Crystal & Space group & Functional & Remark & Energy of mixing from Ba3SrTa2O9 and Ba3SrNb2O9 in the P-3m1 structure [meV/atom] \\
\hline
Ba3 Nb1 O9 Sr1 Ta1 & P3m1 & BEEF-vdW & doubtful: the cell and its end members may not have kept one structure & -0.324 \\